* Ra2Mg2SbPH2 in Pm: HSE excess enthalpy over a mechanical mixture of P3m1 RaMgPH and P3m1 RaMgSbH 8.578 meV atom⁻¹